Q: What does r2SCAN meta-GGA give for Cr at a Σ17(530)[001] STGB of bcc Mo (solute swapped for a Mo atom 0.5 Å from the plane of the boundary, one per 0.87 nm² of boundary area) (remark: this method missed its lab check)?
A: The segregation energy relative to a substitutional site in bulk Mo (negative = favorable segregation) is -0.41 eV.